Computed values

Within GLLB-SC, T2-MgAl<sub>2</sub>C<sub>2</sub> (+1.2% biaxial strain in the (0001) plane) is found to have a calculated minimum vertical band gap of 4.287 eV.